DFT results

DFT-r2SCAN gives a (010)-oriented surface of K2ThAu2Te4 (No. 12) (9.1 Å thick film) an electron affinity of 3.37 eV. HSEsol gives a (100)-oriented surface of Mg2CuInS4 (No. 121) (8.4 Å thick film) an electron affinity of 3.54 eV. DFT-PBEsol predicts that a (010)-oriented surface of AgInHfS3 (No. 63) (7.5 Å thick film) has an electron affinity of 4.09 eV. DFT (LDA) gives a (100)-oriented surface of ZnAlNO (No. 29) (8.2 Å thick film) an electron affinity of 4.02 eV. TASK gives a Sb dopant on a P site in a sheet of AgP2VS6 (1 out of 4) (remark: not the ground state; doubtful) an electron affinity of 5.71 eV. DFT-HSE06 gives a (001)-oriented surface of GaP (No. 136) (7.7 Å thick film) an electron affinity of 3.75 eV. As measured, GaP (F-43m) has an electron affinity of 4 eV (300 K). HISS gives a (100)-oriented surface of TbAgTe2 (No. 113) (6.9 Å thick film) (remark: not the ground state) an electron affinity of 3.93 eV. r²SCAN+D3(BJ)-ATM gives a (100)-oriented surface of Li2BaGeO4 (No. 121) (13.4 Å thick film) an electron affinity of 2.47 eV.